DFT results

We ran a collision-limit estimate on ωB97M(2)//PBE0-D3(BJ) on the gas-phase reaction CuCp(CNMe) → CuCp + CNMe (CNMe: methyl isocyanide) (remark: not checked against measurements) and found that its log10(k∞,max/s⁻¹) at 200 °C is -9.2, its log10(k∞,max/s⁻¹) at 300 °C is -4.5 and its log10(k∞,max/s⁻¹) at 400 °C is -1.2. When cyclo[CH₂CH₂CH₂CH₂CH₂CH]* on Si/Ti-terminated C54-type TiSi₂ (131) (cell axes a < b < c) is calculated with rev-vdW-DF2 (remark: this method missed its lab check), the formation energy ΔE_f with respect to gaseous CH₄ and H₂ is 3.47 eV. We ran r2SCAN on HSE06 geometries on Tc_Sn in rutile tin(IV) oxide (charge 0, spin 3/2, about D2h symmetry, nucleus: O with 1 Tc at 2.03 Å and 2 Sn at 2.07 Å, 2.03 Å from the atom with the most spin, mean of 2 alike) (remark: in a test radical the isotropic part was over 25% off the all-electron value) and found that its isotropic part of the ¹⁷O hyperfine tensor is -1.72 MHz and its anisotropic part b of the ¹⁷O hyperfine interaction (A∥ = a_iso + 2b) is -2.47 MHz. We ran RPBE//rev-vdW-DF2 on the reaction Mo(CH3C(O)CC(CH3)O)(acac)* → Mo(acac)* + CH3C(O)CC(CH3)O* on Mo(110) precovered with 11.4 O per nm² (1.75 nm² cell, acac: acetylacetonate) (remark: the layer rearranges into a higher form than its reference, and a lower one may exist; an adsorbed state may be short-lived; the layer has a lower arrangement that the search missed; the barrier may be too low, as DFT didn't follow the whole path) and found that its reaction barrier measured from the adsorbed reactant is 1.22 eV. We ran HSE06 on extra H atom at an interstitial site near the amorphous Y₂O₃/amorphous SiO₂ interface (distance to interface 1 = 3.8 Å, in a-Y₂O₃, CN(O) = 1 at q = +2, CN(Y) = 3 at q = -1) (remark: one site in one model; a metastable level; includes a wider rearrangement of the stack; the H stays a proton, with its electrons on the stack's own atoms; not converged with the cell's size; its depth differs with its charge; this method missed its lab check) and found that its trap energy E_T − E_V for the 0/-1 transition, with respect to the a-Y₂O₃ valence band is 2.29 eV, its trap depth below the conduction band of amorphous Y₂O₃, 0/-1 transition is 2.87 eV, its trap energy E_T − E_V for the 0/-1 transition, with respect to the a-SiO₂ valence band is 3.85 eV and its trap depth below the conduction band of amorphous SiO₂, 0/-1 transition is 3.63 eV. When a surface Si atom (bonded to 4 Ni and Si, and to Cl of the adsorbate; level with the adsorbate-free surface's top heavy atom) beside intact adsorbed GaCl3 on bare NiSi(010), in the setting Pnma, whose b is the shortest axis (coverage 0.89 per nm²) is calculated with PBEsol ΔSCF on r2SCAN+rVV10 geometries (remark: its lab check passed, but had no case like this; the thin slab distorts; the surface is metastable, as it has a lower form; partly dissociated, with a bond stretched by over 18%; at best metastable, as a reacted form is lower), the Si 2p3/2 core-level binding energy relative to E_F (calibrated against one experimental peak) is 100.11 eV and the ΔBE(Si 2p3/2) vs. the substrate peak is 0.34 eV. We ran DD-PBE0 on interstitial O in amorphous In2O3 (at a site where it rests at charge 0 as a peroxide ion, with O bonded to In at 2.17 Å, In at 2.46 Å, In at 2.46 Å, and O bonded to In at 2.12 Å, In at 2.22 Å) (remark: a learned potential made the glass; not checked against measurements, and a related check on crystals missed; a single hole may be bound too weakly; one site in one model; may include the glass's own relaxation) and found that its charge-state transition level (-1/-2) under the CBM is 1.27 eV and its charge-state transition level (-1/-2) referenced to the VBM is 1.39 eV. We ran B2GP-PLYP-D3(BJ)//ωB97X-D3(BJ) on gaseous V(SiH3)3 (name: tris(silyl)vanadium) (remark: not checked against measurements) and found that its VDE (rearranged anion) is 3.31 eV. When the reaction SiH2Cl2 → SiH2Cl* + Cl* (dissociative adsorption) on bare α-Al2O3(0001) (1.37 nm² supercell) is calculated with r2SCAN+rVV10 (remark: charges from the smooth valence density), the total Bader charge of the atoms that came from the gas, at the transition state is -0.06 e and the adsorbed-product Bader charge summed over the atoms from the gas is -0.04 e. We ran HISS on hydrogen interstitial (H_i) in amorphous Sn-Zn oxide with Sn:Zn = 2:1 (E_F at the CBM, referenced to ½H₂) (remark: a learned potential made the glass; not checked against measurements) and found that its formation energy standard deviation among defect sites, charge +1 is 0.17 eV and its standard deviation of the formation energy over sites in charge state -1 (only hydride configurations counted for charge -1) is 0.37 eV. We ran rev-vdW-DF2 on Cl* on Si-terminated tetragonal WSi₂(112) pre-covered with 8.0 Cl nm⁻² (surface cell area 1.24 nm²) (remark: the surface itself rearranges; the layer rearranges into a lower form than its reference; the layer has a lower arrangement that the search missed; may include a further rebuilding of the surface) and found that its shortest Cl-Si distance (adsorbate Cl, surface Si) is 2.09 angstrom. When a free-standing (101) slab of tetragonal (P42/nmc) Hf₀.₅Zr₀.₅O₂ with 6 cation layers (indexed on a 3.6 × 3.6 × 5.2 Å cell, Hf and Zr in alternate planes, with 2 H2O taken up on each face, doped with 1 Ge for Hf per 45 Å² cell, dopants in the second cation layer at the face with the higher vacuum level before doping) is calculated with one-shot HSE06 on r2SCAN+rVV10 orbitals and geometries (remark: the same calculation in r2SCAN+rVV10 missed its lab check), the ΔE_seg(Ge) relative to the middle of the film, < 0 if favorable is -0.281 eV per Ge. When Y_Ti in rutile titanium(IV) oxide (#136) (charge 0, spin 1/2, about C1 symmetry, nucleus: O with 3 Ti at 1.94 to 2.00 Å, 2.76 Å from the atom with the most spin) is calculated with r2SCAN on HSE06 geometries (remark: in a test radical the isotropic part was over 25% off the all-electron value), the isotropic part of the ¹⁷O hyperfine tensor is -5.92 MHz and the anisotropic part b of the ¹⁷O hyperfine interaction (A∥ = a_iso + 2b) is -4.69 MHz. We ran r2SCAN on HSE06 geometries on the (La_Hf + Cuᵢ) complex in monoclinic hafnium(IV) oxide (charge -1, spin 1/2, about C1 symmetry, nucleus: Cu with 3 O at 1.94 to 2.23 Å and 4 Hf at 2.59 to 2.77 Å, part of the defect and with the most spin) (remark: transition-metal guests' couplings missed their lab check; this charge is never the stable one; the orbital term is left out, and may be large) and found that its anisotropic part (A∥ − A_iso)/2 of the ⁶³Cu hyperfine interaction is 39.3 MHz. When an O atom (bonded to Mo, and to In of the surface; one of 2 alike) of intact adsorbed MoO2Cl2 on bare InP(110) (coverage 0.68 per nm²) is calculated with r2SCAN ΔSCF on r2SCAN+rVV10 geometries (remark: not checked against measurements; less sure, as electrons probably drifted into a level that the hole pulls down), the O 1s binding energy shift relative to O bonded to Mo in gas-phase MoO₂Cl₂ is -2.61 eV and the final-state component ΔE_final of the O 1s shift from O bonded to Mo in MoO₂Cl₂ gas is -2.40 eV. We ran PBEsol on rock salt Zn0.67Mg0.33O with S on 8.33% of the anion sites (stress-free, Zn₃₂Mg₁₆O₄₄S₄ SQS supercell, one configuration) (remark: the same calculation in HSE06 missed its lab check) and found that its calculated energy gap (counting any defect levels) is 1.4 eV. We ran r2SCAN+rVV10 on rev-vdW-DF2 geometries on an ordered monolayer of the amine C8H19N (R-NH2 → RNH2*, R = octyl) on bare Ir(111) (3.93 molecules per nm², 1 per cell) (remark: not checked against measurements; a thicker slab probably binds a little more strongly) and found that its SAM formation energy per molecule vs the unfunctionalized surface and gas-phase precursor (negative if exothermic) is -1.94 eV. When migration of the beryllium interstitial in hexagonal TaSi₂ (tantalum disilicide) (#180) is calculated with r2SCAN, the Bader charge on Be in the most stable configuration is 1.31 e, the magnetic moment of Be in the lowest-energy state is 0 Bohr magnetons, the relaxation volume Ω_rel of the lowest-energy state is 9.2 Å3, the shortest Be-Si distance in the lowest-energy state is 2.04 angstrom and the shortest Be-Ta distance in the lowest-energy state is 2.61 angstrom. We ran HSE06 on N on O's site near the interface of SiO2 on the polar faces of GaN (0.7 Å into the amorphous SiO2 from interface 1, the Ga face, (0001), of GaN against SiO2, at a site bonded to 2 Ga + 1 Si) (remark: one site in one model) and found that its net spin magnetic moment in charge state -1 is 0.00 Bohr magnetons, its shortest bond length of the N atom, to Si, charge state -1 is 1.705 angstrom and its partial charge of the nitrogen atom from intrinsic atomic orbitals, charge state -1 is -0.98 e. When a C atom (in C4H12N, which has no bond to the surface; bonded to 3 H and C; one of 2 alike) of reacted HNEt2 (turned into C4H12N (with H from the slab, with no bond to the surface)) on alpha-quartz SiO₂(0001) bearing 9.7 geminal silanol groups per square nanometer (coverage 0.70 × 10¹⁴ cm⁻²) is calculated with r2SCAN on r2SCAN+rVV10 geometries (remark: other products may be lower), the Bader charge on C in the ground state is 0.00 e, the Bader atomic charge q(C) in the core-hole final state, hole charge counted is -1.13 e and the Bader electrons gained by the adsorbate upon core-hole creation (overestimates the charge transfer) is 0.07. When a freestanding 0.73-nm-thick (001)-oriented thin film of orthorhombic ZrSi₂ (zirconium disilicide) (#63) (4-atomic-layer-thick film) is calculated with PBEsol on rescaled r2SCAN geometries (remark: this method missed its lab check on elements' work functions), the work function Φ is 4.39 eV. We ran r2SCAN on F migration along the Ti-terminated Rh(111)/TiN(111) coincidence interface (16:13 supercell match, relative rotation 13.9°, with the strain (-0.4% and -0.4%) applied to TiN) (remark: this method missed its lab check; an idealized interface) and found that its Arrhenius activation energy for diffusion along [-101], including any point-defect formation term is 1.90 eV, its Arrhenius activation energy for diffusion along [1-21], including any point-defect formation term is 1.90 eV, its activation energy difference relative to bulk diffusion, along the easiest direction is -0.56 eV and its activation energy in the easiest direction minus the bulk value, plus the segregation energy is -2.84 eV. When a freestanding 1.83-nm-thick (112)-oriented thin film of tetragonal Al₃Ti (titanium trialuminide) (#139) (D0₂₂ (tI8) phase, 8-atomic-layer film, temperature 300 K, current flowing along [1-10]) is calculated with r2SCAN (remark: not checked against measurements; magnetic here, unlike the bulk, perhaps spuriously; functionals differ widely on its moments), the ballistic Landauer conductance per width is 7.21 G₀/nm, the ballistic conductance per unit cross-sectional area is 0.306 ×10¹⁵ S/m², the ballistic G/A as a fraction of the bulk value is 0.619, the conductivity normalised by its bulk value at the same constant τ is 0.351 and the relative contribution of the majority spin channel to the total ballistic conductance is 49 %. When an O vacancy complexed with added fluorine near the interface of a HfO₂ film with its Si(001) substrate (a-HfO₂, 2.7 Å from interface 1 = upper Si(001) surface in contact with HfO₂) is calculated with r2SCAN (remark: one site in one model; a nearby site is lower; a lower state of another sort isn't counted; not checked against measurements), the detachment energy of fluorine as a free atom, with the charge state staying at +1 is 7.06 eV. When the gas-phase conversion of Ga(C₂H₅)₂(OH) to Ga(C₂H₅)(OH)₂ via protonolysis by H₂O with release of C₂H₆ is calculated with PW6B95-D3(BJ)//ωB97X-D3(BJ) (remark: the same calculation in ωB97M-V missed its lab check on activation energies), the H(TS) − H(separated reactants) at 298 K on the singlet (S = 0) surface is 52.9 kJ/mol. When Ti grain-boundary diffusion in the (11-23)[1-100] symmetric tilt GB of HCP Ru is calculated with r2SCAN (remark: this method missed its lab check; may depend on the cell's width), the Arrhenius activation energy for diffusion along [11-2-2], including any point-defect formation term is 2.70 eV, the activation energy difference relative to bulk diffusion, along the easiest direction is -2.40 eV and the activation energy in the easiest direction minus the bulk value, plus the segregation energy is -3.22 eV. We ran all-electron r2SCAN ΔSCF on r2SCAN+rVV10 geometries on a Cl atom (bonded to Si; one of 2 alike) of gaseous dichlorodimethylsilane (SiMe2Cl2) (molecule in vacuo) and found that its Cl 2p3/2 binding energy shift relative to Cl bonded to H in gas-phase HCl is -1.56 eV. When a near-interface Ga dangling bond backed by three As, HfO₂ on GaAs(110) (1.0 Å into the GaAs from interface 2, the lower (110) face of GaAs against HfO2, total charge 0, reaction: Ga• + H2O → Ga-OH + H) is calculated with HSE06 (remark: one path at one site in one model; the dangling bond's spin starts on another atom; the released atom ends up bonded, not free; the reactants have a lower arrangement; not checked against measurements), the IS energy referenced to the separated reactants, neutral dangling bond and gas-phase H₂O is 0.18 eV. We ran PBEsol on r2SCAN geometries on Na migration by the vacancy mechanism in IrSi (Pnma) (on Si's site, paired with a vacancy of Si, axes b < a < c) (remark: the same calculation in r2SCAN missed its lab check; may not be converged with the cell's size; an upper bound) and found that its diffusion activation energy at constant vacancy concentration is 0.90 eV. When an O atom (bonded to 1 In and 3 Zn; 3.38 Å from the defect) at interstitial H (charge +1; as a hydroxyl; nearest metals Zn at 2.3 Å, Zn at 2.4 Å, Zn at 2.5 Å, In at 2.6 Å and Zn at 2.7 Å) in amorphous In-Zn oxide (In:Zn = 1:2) is calculated with HSE06 on r2SCAN geometries (remark: such values missed their lab check; a learned potential made the glass; includes a lasting rearrangement of the glass), the oxygen-17 quadrupolar coupling C_Q is 2.54 MHz. We ran r2SCAN on interstitial H next to interstitial H in CuAu-I ordered InGaAs2 (P-4m2) (In and Ga in alternate (001) planes (the real alloy is mostly random), charge 0, Cs symmetry, local vibrational mode: the highest of 4, mainly a stretch of H-H) and found that its mode frequency (harmonic) is 4192 cm^-1, its harmonic vibrational frequency (64-site supercell, single k-point) is 4157 cm^-1 and its ω_harm (H → D at both defect H sites) is 2965 cm^-1. We ran HSE06 on N on O's site near the interface of monoclinic HfO2(001) on amorphous SiO2 (0.5 Å deep, m-HfO₂ side of interface 2, 2×Hf + 1×Si coordinated site) (remark: one site in one model) and found that its net spin magnetic moment in charge state 0 is 1 Bohr magnetons, its shortest bond length of the N atom, to Si, charge state 0 is 1.763 angstrom, its partial charge of the nitrogen atom from intrinsic atomic orbitals, charge state 0 is -0.74 e and its largest atomic Hirshfeld spin population, on N, charge state 0 is 0.74 Bohr magnetons.